First-principles data

Formula & Space group & Case & Method & Remark & Result \\
\hline
In2 Sc1 Zn1 & - & slab model of the (001) surface, about 7 Å thick ({0001} on the underlying hexagonal axes), with Hg for the outermost In & r²SCAN & - & electronic DOS in a window of about ±0.2 eV centered on the Fermi energy 0.518 states/eV per atom \\
Y4ScAg5 & P4/mmm & (110) surface, 9.9 Å film & r²SCAN & - & electronic DOS in a window of about ±0.2 eV centered on the Fermi energy 0.896 states/eV per atom \\
BaPdGe2 & R-3m & (11-20) surface, 12.8 Å film & DFT-LDA & - & electronic DOS in a window of about ±0.2 eV centered on the Fermi energy 0.464 states/eV per atom \\
Co3 Ni1 & P6₃/mmc, No. 194 & - & HSE & doubtful: the cells may be in different spin or electronic states, so their differences needn't come from the stated change & electronic DOS in a window of about ±0.2 eV centered on the Fermi energy 0.369 states/eV per atom; spin polarization near the Fermi level -50.29 %; maximum local spin moment 2.037 Bohr magnetons \\
N2 Sc2 Zr1 & R3̄m, No. 166 & (112̄0) slab, 6.4 Å film & GGA-PBEsol & - & electronic DOS in a window of about ±0.2 eV centered on the Fermi energy 0.673 states/eV per atom \\
Al1 Mg2 Pd4 Y1 & R3̄m, No. 166 & - & GGA-PBEsol & - & electronic DOS in a window of about ±0.2 eV centered on the Fermi energy 0.407 states/eV per atom; Voigt–Reuss–Hill shear modulus 33.51 GPa; Hill Young's modulus EH 91.28 GPa; C11 180.3 GPa; C12 85.71 GPa; C13 79.99 GPa \\
Zr3NbAl2C2 & P3m1 & (11-20) surface, 8.1 Å film & r2SCAN+D3(BJ) & - & electronic DOS in a window of about ±0.2 eV centered on the Fermi energy 0.557 states/eV per atom \\
Ir4RhAl5 & P4/mmm & (110) surface, 6.3 Å film & DFT-LDA & doubtful & electronic DOS in a window of about ±0.2 eV centered on the Fermi energy 0.468 states/eV per atom \\
Ru1 Ti3 Zn2 & P4/mmm, No. 123 & (101) slab, 8.8 Å film & r²SCAN & - & electronic DOS in a window of about ±0.2 eV centered on the Fermi energy 0.770 states/eV per atom \\
Ga1 Mg1 Pd1 & I4mm, No. 107 & (100) slab, 8.1 Å film & GGA-PBEsol & - & electronic DOS in a window of about ±0.2 eV centered on the Fermi energy 0.352 states/eV per atom \\
Au2 In3 & - & slab model of the (0001) surface, about 13 Å thick, with Sn for the outermost In & r²SCAN & - & electronic DOS in a window of about ±0.2 eV centered on the Fermi energy 0.474 states/eV per atom \\
Cu1 Rh1 Se4 & P2/m, No. 10 & - & r2SCAN+SOC & - & electronic DOS in a window of about ±0.2 eV centered on the Fermi energy 0.156 states/eV per atom \\
LaY4Se5 & R-3m & (11-20) surface, 8.1 Å film & HSEsol & - & electronic DOS in a window of about ±0.2 eV centered on the Fermi energy 0.444 states/eV per atom \\
S1 Se1 Ta1 & R3m, No. 160 & isolated sheet, 1 layer & r2SCAN+rVV10 & - & electronic DOS in a window of about ±0.2 eV centered on the Fermi energy 0.785 states/eV per atom \\
Cu2 Ti1 & P6₃/mmc, No. 194 & (101̄0) slab, 12.5 Å film & GGA-PBEsol & - & electronic DOS in a window of about ±0.2 eV centered on the Fermi energy 1.073 states/eV per atom; spin polarization near the Fermi level 17.08 %; maximum local spin moment 0.900 Bohr magnetons \\
Ca6 Ga1 Zn5 & Cmmm, No. 65 & (010) slab, 7.6 Å film & vdW-DF & doubtful & electronic DOS in a window of about ±0.2 eV centered on the Fermi energy 0.780 states/eV per atom \\